Calculated properties

Crystal; Space group; Case; Method; Remark; Result
the gas-phase ligand exchange ScCl3 + GeH4 → ScHCl2 + GeH3Cl; -; -; ωB97X-D3(BJ); -; "distance between the Sc and Cl atoms of the reacting bond in the first reactant 2.27 Å; Mayer bond order of the reacting Sc-Cl bond in the first reactant 1.09; q_Hirshfeld(Sc) in the first reactant 0.70 e; separation between the Ge and H atoms of the second reactant's reacting bond 1.53 Å; Ge-H Mayer BO (reacting bond, reactant 2) 0.96; germanium partial charge in reactant 2 (Hirshfeld scheme) 0.24 e"
In2O3 in the amorphous state; -; In atom (bonded to 5 O at 2.00 to 2.33 Å), defect-free, quenched sample 5; HSE06 on r2SCAN geometries; "such values missed their lab check, which had only other elements; a learned potential made the glass"; ¹¹⁵In C_Q -255 MHz
amorphous In-Zn oxide (In:Zn = 1:1); -; "O atom (bonded to 1 In and 3 Zn; 3.29 Å from the defect) at an O vacancy with one H 2.0 Å away (charge -1; as H on metal; the missing O was bonded to 1 In and 3 Zn; the metals nearest to the vacant site are In at 1.6 Å, Zn at 1.9 Å, Zn at 2.1 Å, Zn at 2.6 Å and Zn at 3.3 Å)"; r2SCAN meta-GGA; "not checked against measurements; a learned potential made the glass; it may ionize in a larger cell; metals trap two of the electrons, and in HSE06 such forms are almost never as stable as charge +1; without the cell's charged background, about 0.2 eV higher per unit of positive charge; with the core hole its sign may differ"; "initial-state oxygen 1s core-electron binding energy minus its mean value in the film without defects -0.04 eV; initial-state oxygen 1s core-electron binding energy minus that of the same atom without the defect 0.26 eV"
bare Co(0001); -; "reaction Cl* + H* → HCl (ligand's removal by adsorbed hydrogen; following HCl → Cl* + H*), 0.84 nm² cell"; RPBE//r2SCAN+rVV10; not checked against measurements; "activation energy 1.48 eV; E_a,rev (from adsorbed products) -0.03 eV; overall barrier height, largest energy difference between any state and a later, higher one, counting desorption 1.51 eV"
Pt at the Σ3 (112)[1-10] symmetric tilt grain boundary in fcc Rh; -; one solute atom per 0.71 nm²; r2SCAN meta-GGA; only its sign was checked against measurements; "Δ(2γ_int) per solute atom in the Rice-Wang model, solute at its most stable site on either fracture surface (negative = embrittling) -0.27 eV; change in work of separation per unit area (solute at its most stable site on either fracture surface) -0.06 J/m^2"
a single Ag adatom on graphene under 1.5% of biaxial tension; -; -; transition-state theory on rev-vdW-DF2; "the same calculation in r2SCAN+rVV10 missed its lab check on barriers; the prefactor is assumed, and may be tenfold off; only a scale, as the barrier is under 3 kT"; "single-path hopping rate in the most favourable direction at 25 °C 6e+12 s⁻¹; single-path hopping rate in the most favourable direction at 100 °C 7.5e+12 s⁻¹; single-path hopping rate in the most favourable direction at 250 °C 1.1e+13 s⁻¹; single-path hopping rate in the most favourable direction at 400 °C 1.4e+13 s⁻¹"
Zn0.67Mg0.33O:Li (rock salt, 4.17 cation% Li, 2.08% of O sites vacant for charge compensation); -; stress-free, one quasi-random Zn30Mg16Li2O47 cell; r2SCAN+rVV10; not checked against measurements; lattice constant a 4.230 Å
monolayer HfSe2 supported by a polar CuBiP2Se6 monolayer; -; √3×√3 on 1×1 cells, rotated by 30°, the polar layer strained to fit, the polar layer's dipole towards HfSe2, which lies on its side with the Cu; HSE06 on r2SCAN+rVV10 geometries; not checked against measurements; "valence band maximum of HfSe2 relative to that of the polar layer -0.091 eV; valence band edge E_v of HfSe2 referenced to the vacuum level beneath the polar layer -6.342 eV; energy of the HfSe2 conduction band minimum minus that of the polar layer -1.077 eV; E_C of HfSe2 relative to E_vac on the polar-layer side of the stack -5.060 eV"
cubic W; Im-3m, No. 229; interstitial O paired with Al substituting for W, 108-site supercell, 1.76 Å apart, sharing no host neighbours, O beside 5 W; r2SCAN meta-GGA; -; "V_rel(pair) − ΣV_rel(isolated defects) -3.6 Å3; max. displacement of a matrix atom 0.21 Å; QTAIM atomic charge q(Al) 1.92 e; shortest Al-W interatomic distance 2.60 Å; offset Δr(Al) from the lattice site 0.39 Å; QTAIM atomic charge q(O) -1.46 e"
H interstitial in amorphous In-Ga-Zn-O (In:Ga:Zn = 4:1:1); -; Fermi level at the conduction band minimum, against ½H2; DD-PBE0; "a learned potential made the glass; the activation energy is too high, to judge by measurements"; standard deviation over samples of the minimum E_form plus long-range migration barrier, charge state +1 0.13 eV
layered hexagonal (held flat) AlN with Ca on 16.7% of the cation sites and Hf on 16.7% of the cation sites; -; clamped to the wurtzite phase's (0001) plane at 0% biaxial strain, one quasi-random Al32Ca8Hf8N48 cell; r2SCAN+rVV10; not checked against measurements; ΔE vs. wurtzite film 312.6 meV per formula unit
hexagonal AlTi2N; P63/mmc, No. 194; vacancy-mediated migration of vanadium, on Al's site, paired with a vacancy of Al; optB86b-vdW on r2SCAN geometries; -; V magnetic moment at the saddle point 0.81 Bohr magnetons
RuO2/o-Hf0.5Zr0.5O2/RuO2 stack in short circuit ((001)-oriented Pca2_1 film, O-terminated (100) electrodes); -; 8 cation planes thick, ordered alloy, rutile RuO2 strained to fit the film, abrupt single-domain model, polarization counted from cubic fluorite, with 1/2 O added and 1/2 H added for each outermost cation at its top interface, polarized away from the top interface, at the interface that the polarization points away from; r2SCAN+rVV10; "not checked against measurements; the film became distorted at an interface; the film reconstructed here"; "distance between the film's outermost cation plane and the first electrode plane 2.11 Å; electrode rumpling (first atomic layer) 0.94 Å; Bader charge summed over the near half of the electrode, per interface area 0.22 e/nm²; Bader atomic charge averaged over the film's outermost H atoms 0.64 e; Bader atomic charge averaged over the film's outermost O atoms -1.05 e; height of the film's outermost H atom relative to its last cation plane 1.94 Å"
nitrogen dangling bond with three Ga neighbours plus an added F atom, near the interface of a HfO2 on GaN(0001) stack; -; 1.2 Å into the GaN from interface 2, the N face, (000-1), of GaN against HfO2; HSE06 hybrid DFT; "one site in one model; a lower structure may be missing; the passivant also bonds to other atoms; the passivant doesn't stay bonded at the defect; the defect moves or rebonds away from this site; this method missed its lab check"; (0/-1) charge transition level above the VBM of GaN 0.35 eV
hexagonal HfB2; P6/mmm, No. 191; vacancy-mediated migration of Be, on Hf's site, paired with a vacancy of Hf; r2SCAN meta-GGA; "not checked against measurements; may not be converged with the cell's size"; vacancy–solute binding energy, positive for attraction 0.23 eV
a free-standing (111) film of 5 cation layers cut from non-polar orthorhombic (Pbcn) Hf0.5Zr0.5O2; -; indexed on a 4.9 × 5.7 × 5.2 Å cell, Hf and Zr in alternate planes, at -1.5% biaxial strain, bare; r2SCAN+rVV10; not checked against measurements; ΔE_bulk of the parent crystal at the same strain vs. the strain-free m-phase (P21/c) 146.1 meV per cation
monoclinic ZrO2; -; (C_O + Ga_Zr) complex, charge +2, spin 1/2, on the O site with 3 Zr at a mean 2.09 Å, about C1 symmetry; PBEsol on HSE06 geometries; -; "net unpaired spin on all carbon atoms combined 0.42 electrons; net unpaired spin on all gallium atoms combined 0.03 electrons; net unpaired spin on all oxygen atoms combined 0.32 electrons; net unpaired spin on all zirconium atoms combined 0.23 electrons"
alpha-GaN; -; Sr_Ga center, charge 0, spin 1/2, about Cs symmetry, nucleus: Ga with 4 N at 1.93 to 1.95 Å, 3.29 Å from the atom with the most spin; HSE06 hybrid DFT; the isotropic part lacks core polarization; "gallium-69 contact hyperfine constant -7.05 MHz; axial hyperfine coupling constant b of ⁶⁹Ga (with A∥ = a + 2b) 0.56 MHz"
In-Zn-O in the amorphous phase (In:Zn at. ratio 1:2); -; "O atom (bonded to 1 In and 3 Zn; 3.89 Å from the defect) at an O vacancy (charge +2; the missing O was bonded to 2 In and 1 Zn; nearest metals In at 2.1 Å, Zn at 2.2 Å, In at 2.3 Å, Zn at 2.6 Å and Zn at 3.2 Å)"; r2SCAN meta-GGA; "such values missed their lab check; a learned potential made the glass"; "electric quadrupole coupling constant C_Q of the O-17 nucleus 3.10 MHz; asymmetry η_Q of the quadrupole coupling tensor 0.47"
reduced-density amorphous InGaZnO4 (ρ = 5.24 g cm⁻³); -; "O atom (of a hydroxyl; neighbours In at 2.13 Å (which has 5 O), In at 2.19 Å (6 O); H at 0.987 Å; 0.99 Å from the defect) at interstitial H (charge +1; as a hydroxyl; nearest metals In at 2.6 Å, In at 2.6 Å, In at 2.9 Å, Ga at 3.1 Å and In at 3.1 Å)"; LAK with a full core hole on r2SCAN geometries; "such values missed their lab check; a learned potential made the glass"; "O K-edge absorption onset shift relative to the same atom without the defect 1.84 eV; O K-edge absorption centroid shift relative to the same atom without the defect 0.95 eV"
MgO; Fm-3m; Ga on Mg's site next to Ti on Mg's site, charge 0, spin 1/2, about C2v symmetry, nucleus: O with 1 Ga at 2.08 Å and 5 Mg at 2.12 to 2.15 Å, 4.35 Å from the atom with the most spin, mean of 2 alike; HSE06 hybrid DFT; this charge is never the stable one; "a_iso(¹⁷O) 17.1 MHz; ¹⁷O anisotropic HFCC A_aniso (A∥ = A_iso + 2A_aniso) 1.82 MHz; quadrupolar coupling constant χ of oxygen-17 -1.91 MHz; asymmetry of the EFG tensor 0.02; N↑ − N↓ in the atom's Voronoi cell -0.013 electrons; PAW-sphere s spin population of the atom -0.002 electrons"
In-Zn-O in the amorphous phase (In:Zn at. ratio 1:5); -; "O vacancy with one H 3.3 Å away (charge 0; as H on metal; the missing O was bonded to 4 Zn; the metals nearest to the vacant site are In at 1.8 Å, Zn at 2.0 Å, Zn at 2.1 Å, In at 2.5 Å and Zn at 3.4 Å)"; HSE06 on r2SCAN geometries; "not checked against measurements; a learned potential made the glass; it may ionize in a larger cell; this form is never the stable one in HSE06"; "rms EPR linewidth ΔB_rms (whole pattern, In, Ga and H hyperfine structure) 122.6 mT; square root of the second central moment of the full EPR spectrum due to In, Ga and H hyperfine interactions without the nucleus contributing most 6.9 mT; spin delocalization (participation ratio, fraction of the ~150-atom cell) 0.062"
bare Si0.5Ge0.5(100), with buckled dimers (p(2×2)); -; O atom (bonded to H and C, and to Si of the surface) of intact adsorbed iPrOH, coverage 0.82 per nm²; PBEsol ΔSCF on r2SCAN+rVV10 geometries; one random arrangement of the alloy; E_B(O 1s) (adsorbate-free surface E_vac = 0, calibrated to one experimental line) 539.22 eV
Sn on Ga's site with added H near the interface of amorphous Al2O3 on β-Ga2O3(-201); -; 7.0 Å into the β-Ga2O3 from interface 1; HSE06 hybrid DFT; "one site in one model; shallow levels aren't counted; its depth differs with its charge"; stable charge across the gap of β-Ga2O3 2 e
rutile SnO2; -; Mn_Sn center, net spin 4 μB at charge +1 and 3 μB at charge 0; HISS; such values missed their lab check; luminescence band width at 0 K for capture of an electron by the defect with charge +1 0.54 eV
cubic Ir; Fm-3m, No. 225; foreign Co atom on the (111) crystal face, unreconstructed, with the B step (close-packed, with a triangular microfacet), on the vicinal (332) surface with terraces 12.5 Å wide, one Co per 8.1 Å of step, with Co attached to the step as an adatom; r2SCAN+rVV10 on rescaled PBEsol geometries; -; local magnetic moment on Co 2.2 Bohr magnetons
reaction Hf(N(CH3)2)3(NH2)(Cp)* → Hf(HN(CH3)2)(N(CH3)2)2Cp(NH)* on Hf/N-terminated HfN(100); -; -; optB88-vdW//rev-vdW-DF2; this method puts whole depositions too far uphill; reaction energy E_rxn, non-interacting separate adsorbates 0.03 eV
a-In–Ga–Zn–O with cation ratio In:Ga:Zn = 2:1:2; -; "O atom (bonded to 3 In and 1 Zn; 3.82 Å from the defect) at interstitial H (charge +1; as a hydroxyl; nearest metals Zn at 2.4 Å, Zn at 2.4 Å, In at 2.5 Å, In at 2.6 Å and Ga at 2.7 Å)"; LAK on r2SCAN geometries; "such values missed their lab check; a learned potential made the glass"; electric quadrupole coupling constant C_Q of the O-17 nucleus -1.68 MHz
reaction Cu(hfac)(cod)* → Cu(CF3C(O)CC(CF3)O)(cod)* + H* on Al-terminated θ-CuAl2(001) precovered with 21.9 Cu per nm²; -; 1.83 nm² cell, cod: 1,5-cyclooctadiene, hfac: hexafluoroacetylacetonate; harmonic transition-state theory on optB88-vdW//rev-vdW-DF2; "the same calculation in rev-vdW-DF2 missed its lab check on clean surfaces' barriers; the barrier may be far too high, as the path may not begin at the reactant's lowest pose; counts from the reactant's rearranged layer; the top may be too high, as its layer is in a higher form than the reactant's; the layer is metastable; may be too fast, as any rise to the separated fragments isn't counted"; log10 γ at 300 °C, γ = reaction probability per gas-surface collision 0.0
Ga-Zn-O in the amorphous phase (Ga:Zn at. ratio 1:2); -; "O atom (bonded to 2 Ga and 2 Zn; 2.92 Å from the defect) at interstitial H (charge -1; as a hydroxyl; nearest metals Ga at 2.4 Å, Ga at 2.6 Å, Zn at 2.6 Å, Zn at 2.8 Å and Zn at 3.0 Å)"; HSE06 on r2SCAN geometries; "such values missed their lab check; a learned potential made the glass; metals trap two of the electrons, and in HSE06 such forms are almost never as stable as charge +1"; electric quadrupole coupling constant C_Q of the O-17 nucleus 3.44 MHz
tetragonal SiO2; P41212, No. 92; α-cristobalite structure, in tension along [100], other stresses relaxed; r2SCAN meta-GGA; -; "ε_trans (⊥ load, ⊥ [010]) at ε_axial = +8.8% 0.7 %; ε_trans (⊥ load, ⊥ [010]) at ε_axial = +9.1% 0.5 %; ε_trans (⊥ load, ⊥ [010]) at ε_axial = +9.4% 0.3 %; ε_trans (⊥ load, ⊥ [010]) at ε_axial = +10% -0.1 %; ε_trans (⊥ load, ⊥ [010]) at ε_axial = +12.5% -2.1 %; ε_trans (⊥ load, ⊥ [010]) at ε_axial = +15% -4.0 %"
theta-Al2O3; -; (N_O + V_Al) complex, charge -3, spin 1/2, on the Al site with 4 O at a mean 1.77 Å and the O site with 3 Al at a mean 1.83 Å, about Cs symmetry, nucleus: Al with 6 O at 1.80 to 2.08 Å, part of the defect, 6.52 Å from the atom with the most spin; PBEsol on HSE06 geometries; the isotropic part lacks core polarization; "²⁷Al isotropic hyperfine coupling constant 0.01 MHz; axial part b of the aluminum-27 hyperfine interaction (A∥ = A_iso + 2b) 0.07 MHz"